DFT results

| Crystal | Symmetry | Theory | Remark | Energy of mixing ΔE_mix (reference states: Rh5NiAl6 and Co5NiAl6, both in space group Immm) [meV atom⁻¹] |
|---|---|---|---|---|
| orthorhombic Al6NiRhCo4 | Imm2 | r²SCAN | doubtful: it includes the strain energy of another functional's geometry | 6.530 |